Si-III / HSE06 + SOC / Seebeck coefficient α at room temperature without doping: -13 μV/K / Seebeck coefficient α at 600 K without doping: 4 μV/K / Seebeck coefficient α at 900 K without doping: 5 μV/K
orthorhombic Sr3Rh8B6 (space group No. 69), holes / r2SCAN + SOC (remark: The undoped crystal's own electrons and holes change the coefficient by 10 μV/K or more up to 10²¹ per cm³ at 300 K, up to 10²¹ at 600 K and up to 10²¹ at 900 K, and the second set's often at heavier doping and lower temperature too. Those values, of which some even have their sign reversed, hang on the overlap, and on giving electrons and holes the same relaxation time. r2SCAN can close a real gap) / thermoelectric power at 600 K and a carrier density of 1e+18 cm⁻³: 3 μV/K / thermoelectric power at 600 K and a carrier density of 1e+19 cm⁻³: 3 μV/K